First-principles data

[r2SCAN ΔSCF on r2SCAN+rVV10 geometries] (111) surface of iridium with 25% of its fcc hollows occupied by oxygen in a 2×2 superstructure, Co atom (in C10H10Co2O4; bonded to 5 C and Co) of reacted dicobalt hexacarbonyl tert-butylacetylene (split into C10H10Co2O4 (on Ir), CO (on Ir and O) and CO2 (with O from the slab, with no bond to the surface)), coverage 0.98 per nm² (remark: not checked against measurements; other products may be lower; less sure for a transition metal in a compound): initial-state part of the Co 2p3/2 shift (relative to Co bonded to 5 C and Co in gaseous CCTBA, after adding the adsorbate-free surface's work function) = 0.20 eV